DFT results

At the HSE06 level, LaInCu2O4 in P2/m (remark: doubtful: it includes the strain energy of another functional's geometry) shows an energy of mixing from LaCuO2 and InCuO2 in the R-3m structure of 68.96 meV/atom.
According to HSE06, LaIn3Cu4O8 in R-3m (remark: doubtful: it includes the strain energy of another functional's geometry) has an energy of mixing from LaCuO2 and InCuO2 in the R-3m structure of 51.12 meV/atom.